First-principles data

CuAu-I ordered In₀.₅Ga₀.₅As, interstitial Zn (Znᵢ) diffusion, an ordered alloy, path: the lowest for long-range travel within one plane, charge +2 by r2SCAN (remark: not checked against measurements) → diffusion barrier 0.73 eV
NH₂ on clean AlN(101̄0), molecularly adsorbed at 1.08 per nm² by rev-vdW-DF2//r²SCAN+rVV10 (remark: not checked against measurements) → adsorption energy, negative when adsorption is favourable -2.71 eV
clean Si-Co-Si trilayer-terminated CoSi₂(111) with adsorbed TaCl₅, molecularly adsorbed at 0.91 per nm² by r²SCAN+rVV10 (remark: at best metastable, as a reacted form is lower in r2SCAN+rVV10) → Bader net charge on the adsorbed molecule or its fragments -0.77 e, change in surface work function due to the adsorbate 0.25 eV
Nb-doped ZnO (P63mc, 6.25% of Zn sites substituted, 2.6×10²¹ cm⁻³), neutral dopants in a periodic supercell, undoped r2SCAN lattice parameters, without SOC by HSE06 on r²SCAN geometries (remark: not checked against measurements) → mean energy of the majority-spin Nb d level in the conduction band (above the valence band edge) 2.77 eV, bottom of the majority-spin Nb d level in the conduction band (above the valence band edge) 2.68 eV, top of the majority-spin Nb d level in the conduction band (above the valence band edge) 2.88 eV, filling of the majority-spin Nb d level in the conduction band 100 %, share on Nb of the majority-spin Nb d level in the conduction band 79 %
wurtzite GaN with Ge on 12.5% of the cation sites and compensating vacancies on 4.17% of the cation sites, stress-free, one quasi-random Ga40Ge6N48 cell by PBEsol (remark: not checked against measurements) → longitudinal wave velocity along the c axis at constant electric displacement 7.71 km s⁻¹
iridium [Fm3̄m], under (111)[11̄0] shear, all other stress components relaxed by r2SCAN → Cauchy shear stress τ under 1.4% shear deformation 2.99 GPa, Cauchy shear stress τ under 3.5% shear deformation 7.46 GPa, Cauchy shear stress τ under 7% shear deformation 14.3 GPa, Cauchy shear stress τ under 10.5% shear deformation 19.7 GPa
Ga in place of one Mo atom 4.4 Å below the Mo(110) surface by BEEF-vdW on rescaled rev-vdW-DF2 geometries (remark: the same calculation in rev-vdW-DF2 missed its lab check on pure metals) → formation energy of substitutional Ga at the Mo site relative to GaH₃(g) − 3/2 H₂(g) and Mo(s) -1.43 eV
methylated amorphous SiO2 (a model of SiOCH), with 2.8 Si-CH3 and 1.4 OH per nm², reaction O-H* + Ru(tmm)(CO)3 → O-Ru(CO)3(tmm·H)* (Ru(tmm)(CO)3 = tricarbonyl(trimethylenemethane)ruthenium) at a full inhibitor layer of HCOOH (bound by HCOOH + OH* → CHO2* + H2O; 1.4 per nm²), less one molecule per cell,, 1.45 nm² cell by r²SCAN+rVV10 (remark: one patch of a glass that a learned potential made; the slab may have a lower form) → reacting H-C distance at the transition state 1.54 Å, reacting Ru-O distance at the transition state 2.38 Å, reacting O-H distance at the transition state 1.14 Å, reacting Ru-C distance at the transition state 3.25 Å
bare ruthenium(0001), reaction [C2H5O]* + Hf(NEtMe)4 → NEtMe* + [C2H5O]Hf(NEtMe)3 (Hf(NEtMe)4 = tetrakis(ethylmethylamido)hafnium) at a full inhibitor layer of ethanol (bound by EtOH → C2H5O* + ½ H2; 5.7 per nm²), less one molecule per cell,, cell footprint 1.57 nm² by optB88-vdW//r²SCAN+rVV10 (remark: not checked against measurements) → reaction energy before product desorption, relative to the separated reactants -0.57 eV
O2 on Se's site in free-standing monolayer PdSe2 (pentagonal) by r²SCAN+rVV10 (remark: a lower bound, as the guest's own compounds aren't counted; not checked against measurements) → neutral-state formation energy, Se-rich, relative to O₂ gas for O -0.60 eV, neutral-state formation energy, Pd-rich, relative to O₂ gas for O -0.86 eV
amorphous InGaZnO_x (In/Ga/Zn molar ratio 10/1/1), 60 In atoms, pristine, quenched model 3 by LAK on r²SCAN geometries (remark: such values missed their lab check, which had only other elements; a learned potential made the glass) → ¹¹⁵In C_Q magnitude averaged over all sites 196 MHz, mean abs(C_Q) of ¹¹⁵In (4 sites, In–O CN = 4) 215 MHz, mean abs(C_Q) of ¹¹⁵In (22 sites, In–O CN = 5) 215 MHz, mean abs(C_Q) of ¹¹⁵In (31 sites, In–O CN = 6) 181 MHz, mean abs(C_Q) of ¹¹⁵In (3 sites, In–O CN = 7) 187 MHz
amorphous InGaZnO_x (In/Ga/Zn molar ratio 4/1/1), O atom (neighbours In at 2.03 Å (which has 5 O), In at 2.09 Å (5 O), In at 2.19 Å (6 O); 2.68 Å from the defect) at an O vacancy (charge +2; the missing O was bonded to 3 In and 1 Ga; nearest metals Ga at 2.1 Å, In at 2.5 Å, In at 2.5 Å, In at 2.6 Å and Zn at 2.8 Å), broadening width 1 eV, energies corrected to reproduce the experimental peak in ZnO by r²SCAN with a full core hole (remark: such values missed their lab check; a learned potential made the glass) → O K-edge onset energy (σ = 0.25 Mb) 530.72 eV, centroid energy of the O K-edge absorption spectrum between 528 and 548 eV 538.11 eV, position of the 1st of 3 absorption peaks at the O K edge 531.7 eV, O K-edge NEXAFS peak energy (2nd peak out of 3) 536.8 eV, O K-edge XANES peak position (peak 3 of 3) 538.6 eV
HfCp2Me2 adsorbed on hydroxylated monoclinic ZrO2(-111), with 4.5 bridging OH per nm², molecularly adsorbed at 0.75 per nm² by HSE06-D3//r²SCAN+rVV10 (remark: not checked against measurements; a bond of the surface opens) → adsorption energy, negative when adsorption is favourable -1.37 eV
a-HfO₂ with a surface OH coverage of 6.7 per nm², reaction CH3S* + H* → MeSH at a full inhibitor layer of methanethiol (bound by MeSH + OH* → CH3S* + H2O; 3.3 per nm²), cell footprint 1.19 nm² by transition-state theory on optB88-vdW//r²SCAN+rVV10 (remark: r2SCAN+rVV10 missed its lab check on layers' densities and losses; an unconfirmed saddle; one patch of a glass that a learned potential made; with estimated vibrations) → Arrhenius activation energy of the forward reaction at 250 °C 0.76 eV, log10 of the forward rate coefficient in s⁻¹ at 250 °C 6.1, log10 k_r (reverse reaction, k_r in s⁻¹) at 250 °C 12.3
aluminum arsenide, Si interstitial (Siᵢ), q = +2, defect density 1×10²⁰ cm⁻³, RTA at 300 K, without phonon-carrier scattering by PBEsol (partly with r²SCAN force constants) + T-matrix and Boltzmann transport (remark: the same calculation in r2SCAN missed its lab check on dopants that give free carriers; the defect's scattering is probably a little low) → phonon frequency at 50% cumulative lattice thermal conductivity 1.3 THz, mean free path below which phonons carry 50% of the heat 380 nm
gas-phase dissociative ionization e⁻ + Ir(NMe2)3 → Ir(NMe2)2 + NMe2⁺ + 2 e⁻ by ωB97M-V//ωB97X-D3(BJ) (remark: not checked against measurements; a ground state's spin is unsure; the ion is taken intact, though it has a lower isomer) → thermodynamic threshold energy at 0 K 11.71 eV
H-terminated Si(111) (one H per top Si atom) with 2.6 H per nm² replaced by Br, removal of one surface atom as SiBr(g), simulation cell with a 1.15 nm² cross-section parallel to the surface by r²SCAN+rVV10 (remark: not checked against measurements; an upper bound) → E_removal (easiest site found, any ligands from the surface) 6.42 eV
corundum (alumina), C–vacancy defect pair (C_Al–V_Al), charge -2, C3 symmetry, local vibrational mode: the highest of 2, 2-fold degenerate by HSE06 at r²SCAN's lattice (remark: its lab check passed, but had no case like this) → ν_harm 1516 cm-1
4H-silicon carbide, Nb dopant on a C site (Nb_C), 4H polytype, C k site, charge state +2, 1 unpaired electron, Nb relaxed off-site by r2SCAN → distance r(Nb–Si) to the 4th nearest Si (counting atoms neighbouring Nb or its site before relaxation) 2.67 Å, Nb–Si bond-stretching force constant (4th closest Si atom among the neighbours of Nb and of its original site) 4.7 eV/Å²
monoclinic (P21/c) Hf0.5Zr0.5O2 with La on 12.5% of the cation sites, Ti on 6.25% of the cation sites and compensating vacancies on 3.12% of the O sites, stress-free, one quasi-random Hf13Zr13La4Ti2O62 cell by LDA (remark: not checked against measurements) → minimum pseudocubic lattice parameter 5.117 Å, pseudocubic lattice parameter b_pc, with a_pc ≤ b_pc ≤ c_pc 5.171 Å, largest pseudocubic lattice parameter 5.280 Å
bare copper(111), reaction [C6H6N]* + HfCpCl3 → Cl* + [C6H6N]Hf(C5H5)Cl2 (HfCpCl3 = trichloro(cyclopentadienyl)hafnium) at a full inhibitor layer of aniline (bound by aniline → C6H6N* + ½ H2; 5.4 per nm²), cell footprint 1.48 nm² by r²SCAN+rVV10 (remark: not checked against measurements; a surface atom is drawn up, over an unknown barrier; the separated products may be too high) → ΔE_rxn (separated reactants → separated products) 2.08 eV
the gas-phase reaction CrBr → Cr + Br by a collision-limit estimate on ωB97M(2)//PBE0-D3(BJ) (remark: not checked against measurements) → upper-limit estimate of log10(k_∞ / s⁻¹) at T = 200 °C -21.9, upper-limit estimate of log10(k_∞ / s⁻¹) at T = 300 °C -15.6, upper-limit estimate of log10(k_∞ / s⁻¹) at T = 400 °C -11.1
gas-phase ion-pair formation e⁻ + InMe2(dmae) → InMe2⁻ + dmae⁺ (rearranged) + e⁻, dmae: 2-dimethylaminoethoxo by r²SCAN-D4//ωB97X-D3(BJ) (remark: not checked against measurements) → thermodynamic threshold energy at 0 K 7.70 eV
amorphous InGaZnO4, O atom (neighbours Ga at 1.98 Å (which has 5 O), In at 2.08 Å (4 O), In at 2.16 Å (6 O), In at 2.32 Å (7 O); 4.0 Å from the defect) at an O vacancy (charge +2; the missing O was bonded to 1 In, 2 Ga and 1 Zn; nearest metals Ga at 2.2 Å, Ga at 2.2 Å, In at 2.3 Å, Zn at 2.7 Å and In at 3.3 Å) by r²SCAN with half a core hole (remark: such values missed their lab check; a learned potential made the glass) → E_onset(with defect) − E_onset(without defect) for the same atom's O K-edge absorption 0.16 eV, O K-edge absorption centroid shift relative to the same atom without the defect -0.01 eV